Computed values

When the (010) surface of SrW2O6 in C2/m (13.2 Å film) is calculated with HSE06, the electron affinity (EA) is 4.08 eV.
We ran LDA on the (001) surface plane of cubic CoPSe in #198 (11.0 Å thick film) and found that its electron affinity (EA) is 5.04 eV.
We ran WC on neutral antisite manganese on the chlorine sublattice in a sheet of CaMnCl6 (periodic cell with 32 atoms) (remark: doubtful: a label or description may not fit the structure that was computed) and found that its electron affinity (EA) is 6.20 eV.
When the (110) surface plane of tetragonal Cs4KAu5 in #123 (8.8 Å thick film) is calculated with r2SCAN, the electron affinity (EA) is 2.38 eV.